DFT results

r²SCAN molecular dynamics run on Si (silicon) (Fd-3m, #227), Si knock-on, PKA bonded to 4 Si, 144-atom supercell, T = 0 K, recoil about 3° off [100] and 52° from the direction to a bonded neighbor, impact parameter 1.9 Å with the Si atom 1.4 Å ahead (remark: not checked against measurements; may be too low, as the damage wasn't relaxed) finished: threshold displacement energy for any permanent damage = 15.0 eV, threshold displacement energy for Frenkel pair formation (not necessarily involving the struck atom) = 16.4 eV
RPBE molecular dynamics run on SiC (P63mc), recoiling Si atom, 4H polytype, on one of the polytype's inequivalent sites, bonded to 4 C, 192-atom cell at 0 K, kicked about 3° off the line of one of its bonds, away from that neighbour, 69° from pointing at a bonded neighbour, 69° from the c axis, on a line that passes 1.6 Å from the C atom 3.2 Å ahead (remark: not checked against measurements) finished: threshold displacement energy for any permanent damage = 28.4 eV